First-principles data

Formula, Space group, Case, Functional, Result
Sr3BiN, P63/mmc, -, r²SCAN, shear modulus G 16 GPa; tensile modulus 42 GPa
ferruccite (NaBF4), -, V_{B}[0], r2SCAN+rVV10, vacancy-induced Δμ_tot 1 Bohr magnetons